Sb2SeTe2, 2D slab, -0.5% uniaxial strain along the shortest lattice vector / HSE06@PBE (remark: doubtful) / electron affinity: 4.3 eV
PbGe9 (C2, monoclinic) / DFT-PBEsol / E_f: 0.2 eV atom⁻¹
cubic BaPbO3 (Pm-3m) / PW91 (remark: doubtful) / DOS within ~0.2 eV of E_F: 0.153 states/eV per atom
Ga2Ge2Te5 (P-3m1, trigonal) / DFT-PBEsol / DOS within ~0.2 eV of E_F: 0.426 states/eV per atom